{"formula": "freestanding (011)-oriented Hf0.5Zr0.5O2 thin film 8 cation layers thick, cut from the ferroelectric orthorhombic Pca2_1 phase", "case": "polar axis c, Hf and Zr in alternate planes, with 1 NH3 taken up on each face per 37 Å² cell", "xc": "r2SCAN on r2SCAN+rVV10 geometries", "remark": "not checked against measurements; includes the effect of the field from its faces' net charge; it may have no barrier to the lower form; rough, as the bare film leaves this phase; only metastable", "E_ads per NH3 on the clean slab (negative if exothermic) [eV]": -0.377}
{"formula": "diamond cubic Si", "sg": "Fd-3m, #227", "case": "substitutional gold adjacent to a carbon interstitial defect (Au_{Si}–C_{i}), charge 0, spin 3/2, about Cs symmetry, nucleus: Si with 4 Si at 2.32 to 2.36 Å, 3.39 Å from the atom with the most spin, mean of 2 alike", "xc": "HSE", "remark": "a state with opposed spins is lower; the ground state is unsure; the isotropic part lacks core polarization", "eigenvalue of A(²⁹Si) closest to zero [MHz]": -10.0, "²⁹Si A-tensor principal component of second-largest magnitude [MHz]": -10.3, "largest-magnitude principal value of the ²⁹Si hyperfine tensor [MHz]": -20.0}
{"formula": "amorphous WO3, OH coverage 4.1 nm⁻² (native WOx model)", "case": "MoOF4 adsorbed, 1.46 nm² cell", "xc": "r2SCAN+rVV10", "remark": "not checked against measurements; one patch of a glass that a learned potential made", "ΔE_ads for the molecularly adsorbed state (negative = stable) [eV]": -1.05}
{"formula": "clean (0001) surface of ruthenium", "case": "C atom (in C2H5; bonded to 2 H and C, and to 3 Ru of the surface; one of 2 alike) of the adsorbed product of the step ZnEt* → Zn* + Et* (earlier: ZnEt2 dissociates at its bond to Et), coverage 0.99 per nm²", "xc": "r2SCAN+rVV10", "remark": "the product may have lower forms", "C-H bond distance [angstrom]": 1.15, "bond length d(C-C) [angstrom]": 1.54, "shortest C(adsorbate)–Ru(surface) bond length [angstrom]": 2.17, "max. C-Ru bond length (adsorbate-substrate) [angstrom]": 2.38, "z coordinate relative to the highest non-hydrogen atom of the slab without adsorbate [angstrom]": 1.8}